First-principles data

r2SCAN meta-GGA predicts that CaMgSi in I4/mmm, No. 139 has a D_calc of 2.19 g/cc, a cohesive energy per atom of 3.16 eV/atom and a density of states at the Fermi energy of 0.759 per eV per atom.
r2SCAN+rVV10 predicts that the (001) RbNaRu3As3 surface in P4mm, No. 99 has a surface formation energy of 0.20 J/m2.
PET-MAD corrected by r2SCAN, by classical dynamics gives CsBi3F10 in Fm-3m, No. 225 (element: F, temperature: 800, vacancies: 0) (remark: an upper limit) a base-10 logarithm of the fluorine tracer diffusion coefficient (or its upper limit) in the pristine crystal at 800 K from molecular dynamics using a DFT-corrected interatomic potential of -6.45 cm²/s and a log F-ion conductivity (or upper bound) of the defect-free crystal at 800 K of -1.36 log₁₀ of S/cm.
r2SCAN+rVV10 gives Na2RaSrAs2 in P4/nmm, No. 129 a magnetic moment per atom of 0.00 μB per atom.